{"compound": "Ni₅Pd₂Pt₂", "space_group": "C2/m", "method": "r2SCAN meta-GGA", "net magnetization [T]": 0.57, "spin polarisation P(E_F) [%]": -76}
{"compound": "In₆Ga", "space_group": "C2/m", "method": "r2SCAN meta-GGA", "product of resistivity and electron mean free path along the least favourable axis [×10⁻¹⁶ Ω m²]": 9.23}